Task: estimate the r²SCAN result for Fe2Rh5Pt (I4/mmm).
Answer: magnetic moment 1.03 μB/atom

Q: What does HSE give for CuCoF₄ (#71)?
A: The magnetic moment is 0.17 μB/atom.

Q: What does HSE give for Co₅Al (#123)?
A: The magnetic moment is 1.59 μB/atom.

Task: estimate the BEEF-vdW result for Co₅Cu₇ (#65).
Answer: magnetic moment 0.64 μB/atom

Q: What does GGA-PBEsol give for SmYCo (#71) (+1% biaxial strain in (100), no Poisson relaxation) (remark: doubtful)?
A: The magnetic moment is 1.99 μB/atom.

Task: estimate the GGA-PBEsol result for Mn₄Bi₃ (#12).
Answer: magnetic moment 1.65 μB/atom

Task: estimate the r²SCAN result for Rh₂Co (#12) (+1.5% [010] uniaxial strain).
Answer: magnetic moment 1.12 μB/atom

Task: estimate the GGA-PBEsol result for Sr₂MnF₆ (#64) (cell parameters taken from Sr₂CuF₆).
Answer: magnetic moment 0.56 μB/atom

Task: estimate the GGA-PBEsol result for V₂Pt₆B (#225).
Answer: magnetic moment 0.55 μB/atom

Task: estimate the r²SCAN result for V4O9 (Pnma).
Answer: magnetic moment 0.15 μB/atom

Task: estimate the AM05 result for CsUTiTe₅ (#51).
Answer: magnetic moment 0.22 μB/atom

Task: estimate the GGA-PBEsol result for Co₂AgNi₅ (#3) (under biaxial strain of -0.75% in the (001) plane).
Answer: magnetic moment 0.77 μB/atom

Experimentally, unstrained MnCo2Al (L2_1 Heusler, Fm-3m) has a saturation moment per atom of 1.01 μB.
Task: estimate the GGA-PBEsol result for full-Heusler MnCo₂Al (under biaxial strain of +1.5% in the (001) plane).
Answer: magnetic moment 1.00 μB/atom

Q: What does PBEsol+SOC give for UFe₂Ge₂ (#139) (remark: doubtful)?
A: The magnetic moment is 0.00 μB/atom.

Task: estimate the HSE result for Ru2CoNi4 (Imm2).
Answer: magnetic moment 1.19 μB/atom

Q: What does HSE give for Y₂CoWO₆ (#148) (magnetic moments reversed on every other (101̄1) plane)?
A: The magnetic moment is 0.10 μB/atom.

Q: What does PBEsol+SOC give for U₂Ir₂Ga (#127)?
A: The magnetic moment is 0.11 μB/atom.

Q: What does GGA-PBEsol give for MnWP₂ (#194)?
A: The magnetic moment is 0.38 μB/atom.

Task: estimate the GGA-PBEsol result for Gd₄PdO₇ (#12).
Answer: magnetic moment 2.33 μB/atom

Q: What does r²SCAN give for Rb₂TiF₅ (#123)?
A: The magnetic moment is 0.12 μB/atom.

Q: What does r²SCAN give for MnFeRhGe (#216) (under biaxial strain of -1.6% in the (111) plane)?
A: The magnetic moment is 1.04 μB/atom.

Task: estimate the r²SCAN result for Mn₂CoMg (#216) (cell parameters taken from Mn₂CoAl).
Answer: magnetic moment 1.96 μB/atom

Q: What does rev-vdW-DF2 give for VSnSe₃Te (#8)?
A: The magnetic moment is 0.11 μB/atom.

Q: What does GGA-PBEsol give for PtNi4 (I4/mmm) (spins ferromagnetic)?
A: The magnetic moment is 0.54 μB/atom.